According to r2SCAN+rVV10//rev-vdW-DF2, SiCl3CH2CHCH2 adsorbed on Ni/Si-terminated NiSi(010) (axes b < a < c) (remark: the same calculation in rev-vdW-DF2 missed its lab check on binding energies) has a harmonic Gibbs free energy of adsorption at 10 Pa and 200 °C of -0.97 eV, a harmonic Gibbs free energy of adsorption at 10 Pa and 300 °C of -0.65 eV and a harmonic Gibbs free energy of adsorption at 10 Pa and 400 °C of -0.34 eV.
According to PBEsol ΔSCF on HSE06 geometries, an O atom (bonded to 3 Al at 1.82 to 2.11 Å; 4.7 Å from the defect's centre; 6.7 Å into the amorphous Al2O3 from the interface) at an O vacancy (charge +2; 3.8 Å into the amorphous Al2O3 from the interface) in a stack of Al$_{2}$O$_{3}$-on-silicon system with (001) substrate orientation (remark: atoms' shifts narrowly missed their lab check; one small model of the interface; includes a wider rearrangement of the stack; an unsure alignment; a final state kept from drawing electrons into an empty level) has an O 1s chemical shift from the average binding energy in the bulk-like region of the amorphous Al$_{2}$O$_{3}$ in the absence of the defect of 0.89 eV, an initial-state term of the O 1s XPS chemical shift, measured from the mean peak position within the amorphous Al$_{2}$O$_{3}$ layer of the model without the defect of 1.24 eV and an O 1s final-state shift, referenced to the mean peak position in the interior of the pristine amorphous Al$_{2}$O$_{3}$ of -0.35 eV.
According to PBEsol on rescaled r2SCAN geometries, a free-standing 0.46 nm diameter [0001] nanowire of Ta2N in P-3m1 (6 atoms per repeat, as Ta4N2) (remark: this method missed its lab check on elements' work functions) has a work function Φ of 3.26 eV.
At the r2SCAN level, diffusion of the pair of substitutional Mn and a vacancy on Al sites in bulk CsCl-type RhAl (remark: not checked against measurements) shows an energy barrier for migration of 2.71 eV.
At the r2SCAN ΔSCF level, a complex of a Ga-on-As antisite and a Mg dopant on a Ga site in cubic GaAs (charge +3, atom: Ga with 3 As at 2.40 to 2.49 Å and 1 Mg at 2.77 Å, 2.7 Å from the defect) (remark: such values missed their lab check, which had only other elements; one k-point can split like atoms by about 0.3 eV) shows an initial-state contribution to the Ga 2p core-level shift relative to the perfect crystal of 0.90 eV.
According to rev-vdW-DF2, the N$_{2}$H$_{4}$* → NH$_{2}$NH* + H* step on the (10$\bar{1}$5) facet of Ru precovered with 2.2 TMM per nm² (1.35 nm² cell, tmm: trimethylenemethane) (remark: this method missed its lab check on clean surfaces' barriers; the layer has a lower arrangement that the search missed; counts from the reactant's rearranged layer; the search may have missed a lower arrangement of the layer) has a change in apparent activation energy relative to the clean surface, both measured from the gas phase of 0.16 eV.
According to HSE06, a Re dopant on a Zr site in HfZrO$_{4}$ (hafnium zirconium oxide) in P2$_{1}$, monoclinic (alloy with an ordered atomic arrangement) has a nearest-neighbor Re-O distance (charge state -3) of 2.07 Å, a Re off-site displacement, q = -3 of 0.71 Å, a nearest-neighbor Re-O distance (charge state -4) of 2.01 Å, a Re off-site displacement, q = -4 of 0.98 Å, a nearest-neighbor Re-O distance (charge state -5) of 2.04 Å and a Re off-site displacement, q = -5 of 0.99 Å.
According to r2SCAN+rVV10, a V atom (in Cl2H2O2V; bonded to 2 O and 2 Cl, and to O of the surface) of the adsorbed product of the step O-VOCl2* + H2O → O-VCl2(OH)2* (earlier: VOCl3 binds at O-H and loses Cl as HCl) on hydroxylated α-cristobalite SiO$_{2}$(101) (single silanols, 4.9 OH/nm²) (adsorbed at a surface density of 0.61 × 10¹⁴ per cm²) (remark: the product may have lower forms) has a length of the shortest vanadium–oxygen bond of 1.72 Å, a d$_{max}$(V–O) of 1.82 Å, a length of the shortest vanadium–chlorine bond of 2.13 Å, a d$_{max}$(V–Cl) of 2.38 Å, a V–O(surf) bond length of 1.75 Å and a height relative to the topmost heavy atom of the surface before adsorption of 1.5 Å.